Calculated properties

We ran r2SCAN on the 12 O atoms (those within 4 Å of the defect) at an O vacancy (charge +2; the missing O was bonded to 2 In, 1 Ga and 1 Zn; nearest metals In at 2.3 Å, Zn at 2.4 Å, In at 2.4 Å, Ga at 2.7 Å and Zn at 3.2 Å) in non-crystalline InGaZnO$_{4}$ formed by cooling at 3 kelvin per picosecond (remark: not checked against measurements; a learned potential made the glass; without the cell's charged background, about 0.2 eV higher per unit of positive charge) and found that its initial-state ⟨E$_{B}$(defect) − E$_{B}$(no defect)⟩ for the O 1s level of the same atoms is 0.36 eV.